r2SCAN run on LiO2Tl (space group I-42d, tetragonal) finished: energy of formation = -1.24 eV/atom